First-principles data

compound & space group & system & theory & result \\
\hline
Cs2PbSn2Te4 & No. 12 & - & r²SCAN+rVV10 & average volume per atom 39.2 Å³/atom \\
Nb2FeB2 & No. 127 & neutral vacancy on the B sublattice, 30-atom cell & r2SCAN & maximum host-atom displacement Δr_max 0.067 Å \\